First-principles data

formula & symmetry & case & theory & remark & result \\
\hline
Sb2Se2Te & R-3m & Mg substituting for Sb, 1 in 14 & HSE06+D3(BJ) & - & computed width of the largest electronic gap close to E_F 0.755 eV; computed occupied-unoccupied gap 0.000 eV \\
LiRuBi2O6 & P2_1/c, No. 14 & neutral oxygen vacancy (VO) (4-fold site), 40-atom supercell & hybrid DFT (HSE06) & not the ground state & computed width of the largest electronic gap close to E_F 0.728 eV; computed occupied-unoccupied gap 0.728 eV; net spin magnetization integrated over the cell 10 μ_B; largest on-site spin moment 2.029 μ_B \\
Sr3Ga3Si2SbO14 & P321, No. 150 & - & DFT (PBEsol) & - & computed width of the largest electronic gap close to E_F 3.618 eV; computed occupied-unoccupied gap 3.618 eV \\
Ga2NP & Cm, No. 8 & cadmium-on-gallium substitution (CdGa) (site 1 of 6), 1/12 substitution & DFT (r2SCAN) & - & computed width of the largest electronic gap close to E_F 0.227 eV; computed occupied-unoccupied gap 0.000 eV \\